* In3Ni2Zr3 (P-62m): DFT-r2SCAN resistivity times mean free path along worst axis 28.3 ×10⁻¹⁶ Ω m²
* Ga2La8Si (C2/m): DFT-r2SCAN resistivity times mean free path along worst axis 29.7 ×10⁻¹⁶ Ω m²
* NiTl3Cl6 (P2_1/c): r²SCAN+U+rVV10 resistivity times mean free path along worst axis 172 ×10⁻¹⁶ Ω m², spin polarisation of current 19 %
* Al8IrSc2 (P4/mmm): DFT-r2SCAN resistivity times mean free path along worst axis 26.2 ×10⁻¹⁶ Ω m²
* Al4AgSr3 (Pmmn): DFT-r2SCAN resistivity times mean free path along worst axis 227 ×10⁻¹⁶ Ω m²
* CuPd12Hf3 (P4/mmm): DFT-r2SCAN resistivity times mean free path along worst axis 35.1 ×10⁻¹⁶ Ω m²
* Pt2Cu3Au (P4/mmm): DFT-r2SCAN resistivity times mean free path along worst axis 11.6 ×10⁻¹⁶ Ω m²
* RhAg4Zn5 (P4/mmm): DFT-r2SCAN resistivity times mean free path along worst axis 14.0 ×10⁻¹⁶ Ω m²
* Pt5IrSc4 (C2/m): DFT-r2SCAN resistivity times mean free path along worst axis 23.2 ×10⁻¹⁶ Ω m²
* Ca2PdZn3Ge4 (P-4m2): DFT-r2SCAN resistivity times mean free path along worst axis 22.5 ×10⁻¹⁶ Ω m²
* Co5Sc2B4 (Fmmm): DFT-r2SCAN resistivity times mean free path along worst axis 24.7 ×10⁻¹⁶ Ω m²
* CaPd2Ga5 (Immm): DFT-r2SCAN resistivity times mean free path along worst axis 19.8 ×10⁻¹⁶ Ω m²